MnHg2Ge2 [Fmmm] by MACE-MPA-0 (machine-learned potential) (remark: not the ground state) => formation enthalpy 0.11 eV per atom